Computed values

Compound  Case  Method  Remark  Log10 of the rate constant in cm³ molecule⁻¹ s⁻¹ (100 °C, high-pressure limit)  Log10 of the rate constant in cm³ molecule⁻¹ s⁻¹ (200 °C, high-pressure limit)  Log10 of the rate constant in cm³ molecule⁻¹ s⁻¹ (300 °C, high-pressure limit)  Log10 of the rate constant in cm³ molecule⁻¹ s⁻¹ (400 °C, high-pressure limit)
gas-phase reaction Si(CH3)3(OCH3) + Si(NH2)(OSiH3)3 → Si(CH3)3(NHSi(OSiH3)3) + CH3OH  second reactant: a molecular model of an amino group on oxide; surface modeled: silicon oxynitride  transition-state theory with Eckart tunneling on PBE0-D3(BJ)//ωB97X-D3(BJ)  not checked against measurements  -37.6  -33.6  -30.9  -29.0
gas-phase protolysis Ir(acac)(CO)2 + CH3OH → Ir(CH3O)(CO)2 + Hacac  Hacac: acetylacetone (enol), acac: acetylacetonate  transition-state theory with Eckart tunneling on r2SCAN-D4//ωB97X-D3(BJ)  the same calculation in ωB97M-V missed its lab check on rates; in ωB97M-V at 300 °C it's limited by the products' separation, so only an upper bound  -26.0  -22.0  -19.7  -18.6
gas-phase protolysis Ru(C2H5)Cp(CO)2 + CH3OH → Ru(CH3O)Cp(CO)2 + C2H6  -  transition-state theory with Eckart tunneling on PW6B95-D3(BJ)//ωB97X-D3(BJ)  the same calculation in ωB97M-V missed its lab check on rates  -43.6  -37.5  -33.5  -30.7
the gas-phase addition MoO2(acac)2 + H2O → MoO(acac)2(OH)2  acac: acetylacetonate  transition-state theory with Eckart tunneling on r2SCAN-D4//ωB97X-D3(BJ)  not checked against measurements; may be far slower at low pressure  -26.3  -23.8  -22.1  -20.9
formation of RuH2(CO)3 from Ru(CO)3 and H2 by gas-phase oxidative addition  -  transition-state theory with Eckart tunneling on PBE0-D3(BJ)//ωB97X-D3(BJ)  the same calculation in ωB97M-V missed its lab check on rates; in ωB97M-V at 300 °C it's limited by collisions, so only an upper bound; overstated, as the saddle lies below the reactants; may be far slower at low pressure  -8.8  -8.8  -8.7  -8.7
the gas-phase silylation CuCl + SiH4 → Cu(SiH3) + HCl  -  transition-state theory with Eckart tunneling on PBE0-D3(BJ)//ωB97X-D3(BJ)  not checked against measurements  -20.8  -18.9  -17.6  -16.6
SiH2Cl2 + SiCl3 → SiH2Cl + SiCl4 (abstraction, gas phase)  -  transition-state theory with Eckart tunneling on CCSD(T)//ωB97X-D3(BJ)  this method's rates of abstraction were about tenfold off measurements  -24.8  -22.4  -20.8  -19.7
the gas-phase abstraction ScCl3 + CH3 → ScCl2 + CH3Cl  -  transition-state theory with Eckart tunneling on ωB97M-V//ωB97X-D3(BJ)  not checked against measurements; in ωB97M-V at 300 °C it's limited by the products' separation, so only an upper bound  -28.0  -24.2  -21.8  -20.2